Compound  Space group  System  Method  Remark  Result
V2Cr3Fe  R-3m  -  r²SCAN  -  near-Fermi-level density of states (DOS, window half-width ≈ 0.2 eV) 1.468 states/eV per atom
silver thioaluminate (AgAlS2)  R3m  -  LAK  -  formation energy per atom -0.86 eV/atom
Y4P3Bi  Pm-3m  under 1 GPa  GGA-PBEsol  -  reflectance (589 nm) 37.72 %; index of refraction at 589 nm 3.127; k (589 nm) 1.747; index of refraction at 193 nm 1.627; k (193 nm) 2.169
Ge4SeTe3  Pm  under 4 GPa  PET-MAD-S 1.6 (machine-learned potential)  -  volume per atom 24.4 Å³ per atom
Ti4O5  I4/m  +2% biaxial strain in the (100) plane  PBEsol+U  -  near-Fermi-level density of states (DOS, window half-width ≈ 0.2 eV) 0.413 states/eV per atom
Ni7Ir  Fm-3m  -  DFT-LDA  doubtful: it includes the strain energy of another functional's geometry  formation energy per atom 0.04 eV/atom
PtCo2  Cmcm  ↑↑↓↓  mBEEF  -  maximum site-projected spin moment 1.908 μB; total energy relative to the calculation initialised with parallel magnetic moments 106.5 meV per Co atom
Ga2Au2Sr  P4/nmm  -  GGA-PBEsol  -  formation energy per atom -0.61 eV/atom
LiCuAlGaSe4  Aem2  -  r2SCANh  -  theoretical VBM–CBM gap 1.55 eV
C10H10Cl2ZnN6O2  P-1  fixed C10H10Cl2HgN6O2 cell  HSE06+D3  -  theoretical minimum vertical band gap 3.883 eV
Cr2Ti2CN3  Cmm2  +1% uniaxial deformation along [001]  MACE-MPA-0 (machine-learned potential)  -  volume per atom 9.0 Å³ per atom
ditantalum pentoxide (Ta2O5)  C2/m  under 12 GPa  TPSS  -  median ħω of optical transitions 6.785 eV
Te2SeSO8  Cm  -0.5% uniaxial deformation along [010]  GGA-PBEsol  -  E_strain 0.330 meV/atom; uniaxial tensile stress (negative in compression) -1.163 GPa
Ag7Ir  Fm-3m  -  r²SCAN  -  near-Fermi-level density of states (DOS, window half-width ≈ 0.2 eV) 0.363 states/eV per atom; Voigt–Reuss–Hill shear modulus 35.28 GPa; Young's modulus (Voigt–Reuss–Hill average) 96.87 GPa; elastic tensor component C11 151.6 GPa; elastic tensor component C12 114.8 GPa; elastic tensor component C44 54.43 GPa
Mn4As3  C2/m  -  GGA-PBEsol  not the ground state  near-Fermi-level density of states (DOS, window half-width ≈ 0.4 eV) 0.944 states/eV per atom; spin polarization near the Fermi level -14.84 %; maximum site-projected spin moment 2.603 μB
ZrCoCsF7  Cmcm  -  PBE+U  -  maximum site-projected spin moment 2.810 μB